{"formula": "FeLiSiV", "sg": "F4̄3m", "xc": "r2SCAN + SOC", "hole-band spin splitting [meV]": 0.00, "spin-orbit-induced spin splitting in the conduction band [meV]": 0.00}
{"formula": "Nb₃O₂₄P₆Y", "sg": "R3", "xc": "r2SCAN + SOC", "hole-band spin splitting [meV]": 13, "VB spin-splitting coefficient α [eV Å]": 0.14, "spin-orbit-induced spin splitting in the conduction band [meV]": 24, "conduction-band spin-splitting coefficient α [eV Å]": 0.25}
{"formula": "KPaPtSe₃", "sg": "Cmcm", "xc": "r2SCAN + SOC", "hole-band spin splitting [meV]": 0.00, "VB spin-splitting coefficient α [eV Å]": 0.00, "spin-orbit-induced spin splitting in the conduction band [meV]": 0.00, "conduction-band spin-splitting coefficient α [eV Å]": 0.00}
{"formula": "Ba₂S₆Se", "sg": "P1̄", "xc": "r2SCAN + SOC", "hole-band spin splitting [meV]": 0.00, "VB spin-splitting coefficient α [eV Å]": 0.00, "spin-orbit-induced spin splitting in the conduction band [meV]": 0.00, "conduction-band spin-splitting coefficient α [eV Å]": 0.00}
{"formula": "BiCl₂KO₄S", "sg": "P2₁2₁2₁", "xc": "r2SCAN + SOC", "hole-band spin splitting [meV]": 0.00, "spin-orbit-induced spin splitting in the conduction band [meV]": 37}
{"formula": "Ag2WTe4O12", "sg": "C2/c", "xc": "r2SCAN + SOC", "hole-band spin splitting [meV]": 0.00, "VB spin-splitting coefficient α [eV Å]": 0.00, "spin-orbit-induced spin splitting in the conduction band [meV]": 0.00, "conduction-band spin-splitting coefficient α [eV Å]": 0.00}
{"formula": "lanthanum tungsten nitride (LaWN₃)", "sg": "Pmc2₁", "xc": "r2SCAN + SOC", "hole-band spin splitting [meV]": 0.00, "spin-orbit-induced spin splitting in the conduction band [meV]": 10, "conduction-band spin-splitting coefficient α [eV Å]": 0.22}
{"formula": "Ga2Al2GeO8", "sg": "C2/m", "xc": "r2SCAN + SOC", "hole-band spin splitting [meV]": 0.00, "VB spin-splitting coefficient α [eV Å]": 0.00, "spin-orbit-induced spin splitting in the conduction band [meV]": 0.00, "conduction-band spin-splitting coefficient α [eV Å]": 0.00}
{"formula": "beryllia (BeO)", "sg": "I4/m", "xc": "r2SCAN + SOC", "hole-band spin splitting [meV]": 0.00, "VB spin-splitting coefficient α [eV Å]": 0.00, "spin-orbit-induced spin splitting in the conduction band [meV]": 0.00, "conduction-band spin-splitting coefficient α [eV Å]": 0.00}
{"formula": "Li₂NaSb₂Y", "sg": "P3̄m1", "xc": "r2SCAN + SOC", "hole-band spin splitting [meV]": 0.00, "VB spin-splitting coefficient α [eV Å]": 0.00, "spin-orbit-induced spin splitting in the conduction band [meV]": 0.00, "conduction-band spin-splitting coefficient α [eV Å]": 0.00}
{"formula": "Cl₆InTa", "sg": "R3̄m", "xc": "r2SCAN + SOC", "hole-band spin splitting [meV]": 0.00, "VB spin-splitting coefficient α [eV Å]": 0.00, "spin-orbit-induced spin splitting in the conduction band [meV]": 0.00, "conduction-band spin-splitting coefficient α [eV Å]": 0.00}
{"formula": "CaCu₂F₁₂", "sg": "P4̄m2", "xc": "r2SCAN + SOC", "hole-band spin splitting [meV]": 0.00, "spin-orbit-induced spin splitting in the conduction band [meV]": 0.00}